DFT results

rigid-ion Morse (force field) gives Sn2GeSiO8 (Cmm2) (uniaxially strained by -1.5% along [001]) an energy relative to the unstrained cell of 3.286 meV/atom and a uniaxial stress, positive in tension of -6.856 GPa.
HSE06@PBE gives cubic silver tantalate a calculated band gap of 3.31 eV.
SCAN predicts that sodium ferrite (C2/m) (+1% biaxial strain parallel to (100)) has a calculated band gap of 0.99 eV.
r2SCAN gives TiMo4Cr3N8 (P3m1) (-4.5% biaxial strain parallel to (0001)) a density of states within about 0.4 eV of the Fermi level of 0.454 states/eV per atom, an energy relative to the unstrained cell of 92.20 meV/atom and a mean in-plane stress, positive in tension of -38.08 GPa.
PBEsol gives Hf8Mo4CN3 (P-3m1) a volume of 15.2 Å³/atom.
WC gives Hf2Zr2C3N (R-3m) a calculated band gap of 0.00 eV.
PBEsol predicts that YSc3InN5 (R3m) (+1.2% biaxial strain parallel to (0001)) has a strain normal to the (0001) plane of -0.624 %.
GFN1-xTB (tight binding) gives Al2PAs (R3m) an elastic constant C44 of 29.44 GPa, a Poisson's ratio (Hill average) of 0.290, a Vickers hardness (empirical estimate) of 5.070 GPa, a longitudinal speed of sound in a polycrystal of 6.057 km/s, a transverse speed of sound in a polycrystal of 3.294 km/s and an elastic Debye temperature of 393.8 K.
GFN1-xTB (tight binding) predicts that rock-salt InN (Fm-3m) (+1.5% biaxial strain in the (001) plane) has an energy relative to the unstrained cell of 6.565 meV/atom and a mean in-plane stress, positive in tension of 4.332 GPa.
PBE gives Sn3Se2Te (P-3m1) a volume of 29.3 Å³/atom.
PBEsol gives MoTaW2 (P4/mmm) (on the lattice of TiTaW2) a resistivity times mean free path, ρλ (in the basal plane) of 10.02 10⁻¹⁶ Ω m² and a resistivity times mean free path, ρλ (along c) of 9.758 10⁻¹⁶ Ω m².
PET-OMat-S (machine-learned potential) predicts that Ti2PdNiSi4 (Pm) has a bulk modulus of 143 GPa.